First-principles data

* AgPtAu6 [I4/mmm, tetragonal], +2.25% (110) biaxial strain: EAM (force field) E_strain 8.918 meV/atom, mean in-plane normal stress in the tension-positive convention 3.786 GPa